Calculations on the aqueous half-reaction [TiF(OH)3(H2O)2] + e⁻ ⇌ [TiF(OH)3(H2O)2]⁻ with LC-ωPBE-D3(BJ)/SMD//B3LYP-D4 with no outer waters and a literature proton hydration energy (remark: the same calculation in ωB97M-V/SMD missed its lab check; the method's mean absolute error on like measurements is 0.44 V) yield a standard electrode potential relative to the standard hydrogen electrode (SHE) of -0.93 V.
Calculations on the aqueous half-reaction [Cu(NH2OH)3(H2O)3]²⁺ + e⁻ ⇌ [Cu(NH2OH)3]⁺ + 3 H2O (ligand, in any protonation state: hydroxylamine) with PBE0-D3(BJ)/SMD//B3LYP-D4 with 12 explicit outer waters (remark: the method's mean absolute error on like measurements is 0.19 V; a species may have a lower form) yield a standard electrode potential relative to the standard hydrogen electrode (SHE) of 0.10 V.
With LC-ωPBE-D3(BJ)/SMD//B3LYP-D4 with no outer waters and a literature proton hydration energy, we obtain for the [Ru(C10H12N2O8)(H2O)]⁻/[Ru(C10H12N2O8)(H2O)]²⁻ redox couple in water (ligand, in any protonation state: ethylenediaminetetraacetate) (remark: the same calculation in ωB97M-V/SMD missed its lab check; the method's mean absolute error on like measurements is 0.44 V) a standard electrode potential relative to the standard hydrogen electrode (SHE) of -0.45 V.
With PBE0-D3(BJ)/SMD//B3LYP-D4 with 12 explicit outer waters, we obtain for the reduction half-reaction of [VOF2(OH)(H2O)]⁻ in aqueous solution, [VOF2(OH)(H2O)]⁻ + H2O + H⁺ + e⁻ → [VF2(OH)2(H2O)2]⁻ (remark: the method's mean absolute error on like measurements is 0.19 V) a standard electrode potential relative to the standard hydrogen electrode (SHE) of 0.24 V.